Computed values

Within r2SCAN+rVV10, a Se vacancy with added N near the interface of amorphous HfO2 on monolayer WSe2 (1.6 Å into the monolayer WSe2 from interface 1) (remark: one site in one model; the same calculation in HSE06 missed its lab check) is found to have a CTL (0/-1) referenced to the VBM of single-layer WSe2 of 0.19 eV.